First-principles data

Within r2SCAN+rVV10, the band of the bend of NH bonded to C and two Mo (mixed with the bend of CH bonded to two C and Mo; the 3rd highest in wavenumber of 3 such; one mode per cell) at the reacting site after the step aniline → NHPh* + H* (aniline dissociates at a bond to H) on clean Mo(110) (1.1 nm² per periodic cell) (remark: not checked against measurements; the product may have lower forms) is found to have an IR intensity per cell with the field normal to the surface of 0.4 km/mol.
Within r2SCAN, an O atom (bonded to 3 In and 1 Ga; 3.39 Å from the defect) at interstitial H (charge +1; as a hydroxyl; nearest metals In at 2.4 Å, In at 2.4 Å, In at 2.7 Å, Ga at 2.7 Å and Ga at 2.9 Å) in In-Ga-O in the amorphous phase (In:Ga at. ratio 2:1) (remark: such values missed their lab check; a learned potential made the glass) is found to have a ¹⁷O quadrupole coupling C_Q (eQV_zz/h) of -2.57 MHz and an asymmetry parameter η of the electric field gradient tensor of 0.20.
Within r2SCAN, a Zn atom (bonded to 4 O; 2.64 Å from the defect) at interstitial H (charge +1; as a hydroxyl; nearest metals Zn at 2.4 Å, Zn at 2.5 Å, Zn at 2.5 Å, In at 2.6 Å and Zn at 2.6 Å) in amorphous In-Zn oxide (In:Zn = 1:2) (remark: such values missed their lab check; a learned potential made the glass) is found to have a ⁶⁷Zn NQCC (C_Q) of 24.4 MHz and an asymmetry parameter η of the electric field gradient tensor of 0.48.
An ordered monolayer of the carboxylic acid C7HF5O2 (R-COOH → RCOO* + H*, R = pentafluorophenyl, H* on a surface anion) on anatase-type TiO2 with a clean exposed (101) plane (2.07 × 10¹⁴ molecules/cm², 2 per cell) was studied in optB88-vdW on rev-vdW-DF2 geometries (remark: not checked against measurements), where its per-molecule reaction energy ΔEr (from the uncoated surface and gaseous reactant, ΔEr < 0 favorable) equals -1.92 eV.
An In atom (neighbours O at 2.07, 2.10 and 2.14 Å; nearest metal Zn at 3.24 Å; 1.65 Å from the defect) with the most spin in its sphere at an O vacancy with one H 3.3 Å away (charge 0; as H on metal; the missing O was bonded to 1 In, 1 Ga and 1 Zn; the metals nearest to the vacant site are In at 1.7 Å, Zn at 2.1 Å, In at 2.2 Å, Ga at 3.4 Å and In at 3.5 Å) in amorphous In-Ga-Zn oxide (In:Ga:Zn = 2:1:2) was studied in r2SCAN (remark: a learned potential made the glass; this form is never the stable one in HSE06), where its s contribution to the local spin moment in the PAW sphere equals 0.131 electrons, its p-electron spin moment of the atom within its PAW sphere equals 0.094 electrons and its on-site d spin population (PAW sphere) equals 0.002 electrons.
Within r2SCAN on HSE06 geometries, a Ca–Ti defect pair (Ca_{Ga}–Ti_{Ga}) in monoclinic Ga2O3 (charge +1, spin 1/2, on the Ga site with 6 O at a mean 2.00 Å and the Ga site with 6 O at a mean 2.00 Å, about C1 symmetry, nucleus: Ti with 6 O at 1.81 to 2.11 Å, part of the defect, 5.12 Å from the atom with the most spin) (remark: not checked against measurements) is found to have a ⁴⁷Ti QCC of 12.7 MHz.
Within transition-state theory on r2SCAN+rVV10, a single Mg atom adsorbed on TiN(111) with a monolayer of NH in the positions the next N layer would occupy (remark: this method missed its lab check on barriers; an idealized termination) is found to have an adatom hop rate per path along the easy diffusion direction at 25 °C of 480 s⁻¹, an adatom hop rate per path along the easy diffusion direction at 100 °C of 53000 s⁻¹, an adatom hop rate per path along the easy diffusion direction at 250 °C of 1.2e+07 s⁻¹ and an adatom hop rate per path along the easy diffusion direction at 400 °C of 2.3e+08 s⁻¹.
Ti diffusing by the vacancy mechanism in Al3 Ru2 (#139) (substitutional on the Ru site, paired with a Ru vacancy, chemical potentials limited by the elemental phases or spontaneous vacancy formation, competing compounds neglected) was studied in PBEsol on r2SCAN geometries (remark: the same calculation in r2SCAN missed its lab check; a structure wasn't relaxed in its final electronic state; an upper bound; diffusion in real samples may be far faster), where its Q with thermal equilibrium vacancies (Ru-rich limit) equals 5.51 eV and its Q with thermal equilibrium vacancies (Al-rich limit) equals 3.84 eV.
Within harmonic transition-state theory on rev-vdW-DF2, the reaction HfH(cyclo[CCHCHCHCH])CpCl* → HfH(cyclo[CCHCHCHCH])(Cp)* + Cl* on Hf/N-terminated HfN(100) (remark: this method missed its lab check on barriers) is found to have a log10 of the forward rate coefficient in s⁻¹ at 200 °C of 9.8, a log10 of the forward rate coefficient in s⁻¹ at 300 °C of 10.3, a log10 of the forward rate coefficient in s⁻¹ at 400 °C of 10.6 and a log10 of the site-normalized backward rate constant in s⁻¹ at unit coverages, 300 °C of 11.3.
Within rev-vdW-DF2 + harmonic transition-state theory, inward diffusion of F at the Rh(110) surface (1.6 F atoms/nm², from its most stable site on the surface to that up to 2.15 Å deep) (remark: not checked against measurements; the saddle leads to a state with a displaced host atom) is found to have a log10 of the rate coefficient in 1/s at 200 °C of -37.8, a log10 of the rate coefficient in 1/s at 300 °C of -29.0 and a log10 of the rate coefficient in 1/s at 400 °C of -22.9.
gaseous ZnCl2(NH3) (name: amminedichlorozinc) was studied in binary-encounter-Bethe (BEB) theory on Hartree-Fock orbitals with an ωB97M-V threshold (remark: not checked against measurements), where its total electron-impact ionization cross section Q_ion(12 eV) equals 0.385 Å².
A C atom (in C4H10N; bonded to 2 H, N and C; one of 2 alike) of reacted SiH2(NEt2)2 (split into C4H12NSi (on Si) and C4H10N (on Si)) on adsorbate-free Si(100) with buckled Si-Si dimers in a p(2×2) arrangement (coverage = 0.42/nm2) was studied in HSE06 ΔSCF on r2SCAN+rVV10 geometries (remark: not checked against measurements; other products may be lower), where its C 1s CLS relative to the free SiH2(NEt2)2 molecule, C bound to 2 H, N and C equals -0.74 eV.
Within HSE06, polar o-Hf0.25Zr0.75O2 with 6.25% of the cations replaced by Ti (σ = 0, single SQS configuration, Zr23Hf7Ti2O64) (remark: not checked against measurements) is found to have a mean electronic dielectric constant of 4.69.
An ordered alloy with Cr on 1 of 16 W sites in W (Im-3m) (neutral W15Cr cell of symmetry Pm-3m, in tension along [100], other stresses relaxed) was studied in RPBE, where its true stress in tension at 15% strain equals 26.5 GPa and its true stress in tension at 17.5% strain equals 25.6 GPa.
Within HSE06-D3//r2SCAN+rVV10, aniline adsorbed on zinc-blende ZnS(110), with one H2S for each top Zn, a third of them split into SH and H (coverage 0.82 per nm², reacted: its N on 1 Zn, H2S came loose from the slab, and in the surface 1 S-Zn bond opened) (remark: not checked against measurements; other products may be lower) is found to have a reactive adsorption energy from the gas (negative if exothermic) of -0.89 eV.
The O self-interstitial in ordered Hf0.5Zr0.5O2 (#7) (spin state with total moment 1 μB for defect charge +1 and 0 μB for defect charge 0) was studied in HISS + one-dimensional multiphonon theory with HSE06 coupling (remark: one charge is never the lowest (negative U); the host also self-traps holes; depends on where the coupling is taken; such values missed their lab check badly, and real capture can be far faster), where its direct multiphonon-emission cross section for valence-band hole capture at 300 K, q = 0 equals 5.5e-16 cm².
Within r2SCAN+rVV10, the band of the torsion of OH bonded to Hf (the higher in wavenumber of 2 such; one mode per cell) at the reacting site before the step O-HfCl(OH)2* + H2O → O-Hf(OH)3* + HCl (earlier: HfCl4 binds at O-H and loses Cl as HCl, then H2O replaces the grafted group's Cl with OH, releasing HCl (twice)) on α-cristobalite SiO2(101) surface with 4.9 single silanol groups per nm² (1.6 nm² per periodic cell) (remark: not checked against measurements; less sure, as it couples to atoms that were held) is found to have an IR intensity per cell with the field normal to the surface of 13 km/mol.
An O atom (bonded to 3 Zn; 2.99 Å from the defect) at interstitial H (charge +1; as a hydroxyl; nearest metals Zn at 2.3 Å, Zn at 2.4 Å, Ga at 2.6 Å, Zn at 2.7 Å and Zn at 3.1 Å) in Ga-Zn-O in the amorphous phase (Ga:Zn at. ratio 1:2) was studied in HSE06 on r2SCAN geometries (remark: such values missed their lab check; a learned potential made the glass; includes a lasting rearrangement of the glass; the sign means little, as η is near 1), where its ¹⁷O quadrupole coupling C_Q (eQV_zz/h) equals 4.90 MHz.
The reaction AlMe2(OiPr) → AlMe(OiPr)* + Me* (dissociative adsorption) on wurtzite-structured ZnO(10-10) with no adsorbates (in-plane supercell area 1.34 nm²) was studied in transition-state theory on rev-vdW-DF2//r2SCAN+rVV10 (remark: r2SCAN+rVV10 missed its lab check on barriers), where its log₁₀ of the first-order rate constant for reaction from the adsorbed state, in s⁻¹, at 100 °C equals 10.1, its log₁₀ of the first-order rate constant for reaction from the adsorbed state, in s⁻¹, at 200 °C equals 10.6, its log₁₀ of the first-order rate constant for reaction from the adsorbed state, in s⁻¹, at 300 °C equals 10.9 and its log₁₀ of the first-order rate constant for reaction from the adsorbed state, in s⁻¹, at 400 °C equals 11.1.
A Si atom (bonded to 4 Si at 2.34 to 2.60 Å; 2.1 Å from the defect's centre; 7.7 Å into the Si0.5Ge0.5 from the other interface) at a Ge vacancy (charge -2; 7.8 Å into the Si0.5Ge0.5 from the interface) in a stack of coherent Si0.5Ge0.5/Si(001) heterostructure with Si0.5Ge0.5 strained to the substrate was studied in HSE06 (remark: one small model of the interface), where its ground-state intrinsic atomic orbital (IAO) charge on the silicon atom equals -0.06 e.
O2 adsorbate on 4H-SiC(000-1) with a complete C–H termination layer (coverage 1.02 per nm², reacted: O2H (with H from the surface, on C)) was studied in rev-vdW-DF2//r2SCAN+rVV10 (remark: not checked against measurements; other products may be lower), where its reactive adsorption energy from the gas (negative if exothermic) equals -0.49 eV.
Within HSE06 on r2SCAN geometries, an O atom (bonded to 1 Ga and 2 Zn; 3.95 Å from the defect) at an O vacancy (charge 0; the missing O was bonded to 3 Ga; nearest metals Ga at 1.5 Å, Ga at 1.6 Å, Ga at 2.8 Å, Ga at 3.1 Å and Ga at 3.7 Å) in Ga-Zn-O in the amorphous phase (Ga:Zn at. ratio 5:1) (remark: such values missed their lab check; a learned potential made the glass) is found to have a ¹⁷O quadrupole coupling C_Q (eQV_zz/h) of 5.12 MHz.
Within ωB97X-D3(BJ), the transition state of the gas-phase protolysis Nb(NH2)F4 + NH3 → Nb(NH2)2F3 + HF (singlet path) is found to have an interatomic distance R(Nb-F) of the cleaving bond of 3.22 Å, a Mayer bond order of the breaking Nb–F bond of 0.11, an interatomic distance R(H-N) of the cleaving bond of 1.72 Å, a Mayer bond order of the breaking H–N bond of 0.10, an incipient Nb–N bond distance of 2.02 Å and a Mayer bond order of the forming Nb-N bond of 0.91.
the splitting of Si(OH)3-Si(GeH3)3 (a cluster standing in for SiGe) at its Si-Si bond by HF in water (extra explicit waters: 3, etchant: 1 M, mechanism: associative) was studied in LC-ωPBE-D3(BJ)/SMD//B3LYP-D4 (remark: this method missed its lab check), where its Gibbs free energy of the product complex relative to the separated reactants at 25 °C equals -86.8 kJ/mol.
Ag substituted for one Si atom 0.6 Å below the Si-terminated hexagonal MoSi2(10-11) surface was studied in rev-vdW-DF2, where its vertical position of Ag above the clean surface's outermost atoms equals -0.06 Å, its deviation of the silver atom from the regular lattice position equals 0.52 Å, its minimum Ag–Si interatomic distance equals 2.56 Å, its minimum Ag–Mo interatomic distance equals 2.83 Å, its AIM atomic charge q_Ag equals -0.15 e and its max. host atom displacement equals 0.15 Å.
the adjacent Hf_Mo–O_S complex in free-standing monolayer 2H-MoS2 was studied in r2SCAN+rVV10 (remark: such values missed their lab check), where its (2−/−) level relative to the valence band maximum equals 1.79 eV, its (2−/−) level's depth below the conduction band minimum equals -0.02 eV and its (-1/-2) charge transition level relative to the vacuum level equals -4.38 eV.
Within r2SCAN+rVV10, the reaction Si-O + H2 → Si-H + H-O of one molecule with one Si-O bond in amorphous La2Si2O7 (at one 1.59 Å bond picked for a low transition state, with the attacked Si bonded to 4 O, and the leaving O to 1 Si and 2 La at angles of 94° and 114° to the bond) (remark: a learned potential made the glass) is found to have a change in zero-point energy on forming the prereaction complex from the gas-phase molecule and the empty glass of 0.12 eV.
Within r2SCAN, an O atom (neighbours In at 2.04 Å (which has 4 O), In at 2.10 Å (5 O), In at 2.34 Å (5 O), In at 2.47 Å (6 O); 2.39 Å from the defect) at an O vacancy (charge +2; the missing O was bonded to 3 In and 1 Zn; nearest metals In at 2.3 Å, In at 2.3 Å, In at 2.6 Å, Zn at 2.7 Å and In at 3.3 Å) in In-Zn-O in the amorphous phase (In:Zn at. ratio 2:1) (remark: such values missed their lab check; a learned potential made the glass; includes a lasting rearrangement of the glass) is found to have a ¹⁷O quadrupole coupling C_Q (eQV_zz/h) of -2.18 MHz and an asymmetry parameter η of the electric field gradient tensor of 0.15.
Within ωB97M-V/C-PCM//B3LYP-D4, the splitting of Si(OH)3-OGe(OH)3 (model cluster for the oxide of SiGe) at its Si–O bond by H3PO4 together with H3O⁺ in aqueous medium (3 more waters included explicitly, 1 mol dm⁻³ etchant with its components already associated, proceeds associatively, not by the lowest path found) (remark: this method missed its lab check) is found to have a Gibbs free energy of activation ΔG‡ at 25 °C for the greatest climb from the reactants or any previously reached minimum of 69.5 kJ/mol.
the product complex of the gas-phase protolysis RuOF4 + (CH3)2NNH2 → RuO(CH3N(CH3)NH)F3 + HF (total electron spin 0) was studied in ωB97M-V//ωB97X-D3(BJ) (remark: not checked against measurements), where its H − H(separated reactants) at 298 K equals -143.2 kJ/mol.
Within harmonic transition-state theory on r2SCAN+rVV10//rev-vdW-DF2, the reaction Ir(hfac)(CO)* → Ir(CO)* + hfac* on Ir(100) (hfac: hexafluoroacetylacetonate) (remark: the same calculation in rev-vdW-DF2 missed its lab check on barriers; the barrier may be too low, as DFT didn't follow the whole path) is found to have a log10 of the site-normalized backward rate constant in s⁻¹ at unit coverages, 300 °C of 5.9.
Within HSE06, a Ti–Zr defect pair (Ti_{Hf}–Zr_{Hf}) in monoclinic HfO2 (#14) (charge +1, spin 1/2, about C1 symmetry, nucleus: Ti with 7 O at 1.88 to 2.24 Å, part of the defect, 2.06 Å from the atom with the most spin) (remark: transition-metal guests' couplings missed their lab check; the orbital term is left out, and may be large) is found to have a ⁴⁷Ti anisotropic hyperfine coupling b (A∥ = a + 2b) of -0.29 MHz.